According to r²SCAN, Zn2In2Se3S (P4/mmm) (remark: doubtful: the cell and its end members may not have kept one structure) has an energy of mixing from In4Se3S and Zn4Se3S in the Pm-3m structure of 11.60 meV/atom.